Computed values

Formula & Space group & Case & Method & Remark & Highest zone-center phonon [cm-1] \\
\hline
HfCu2 & P6/mmm & - & optB86b-vdW & without LO-TO splitting & 241 \\
LaNiP & I4_1md & on the lattice of LaNiAs & MACE-MPA-0 (machine-learned potential) & without LO-TO splitting & 231 \\
Ba2ZnGe & R3m & - & PET-OMat-S (machine-learned potential) & without LO-TO splitting & 187 \\
TiNb2Mo3 & Cmm2 & - & MACE-MPA-0 (machine-learned potential) & without LO-TO splitting & 228 \\
Rh3Cd2Sb & P-3m1 & - & GGA-PBEsol & without LO-TO splitting & 199 \\
YNiGa2 & R-3m & - & HSE & without LO-TO splitting & 244 \\
Ag2TeI4 & I4/m & -0.8% biaxial strain in the (100) plane & HSE & without LO-TO splitting & 132 \\
LaScO3 & P-6m2 & - & GGA-PBEsol & without LO-TO splitting & 648 \\
IrNiCu2 & Pmm2 & - & GGA-PBEsol & without LO-TO splitting & 253 \\
Ta2Hf3VC3 & P3m1 & - & GGA-PBEsol & without LO-TO splitting & 626 \\
LaTlO3 & P6_3/mmc & on the lattice of LaInO3 & GGA-PBEsol & without LO-TO splitting & 597 \\
HfZrPtSe6 & P3m1 & +1% biaxial strain in the (0001) plane, other dimensions held & rVV10 & without LO-TO splitting & 240 \\
SrPdTe & P-6m2 & - & PET-MAD-S 1.6 (machine-learned potential) & without LO-TO splitting & 178 \\
MgGa2Se4 & P-42m & - & PBEsol+D3(BJ)-ATM & without LO-TO splitting & 316 \\
Hf2RuTiO8 & Cmmm & - & MACE-MPA-0 (machine-learned potential) & without LO-TO splitting & 711 \\
NbPt3 & P4/mmm & - & GGA-PBEsol & without LO-TO splitting & 237 \\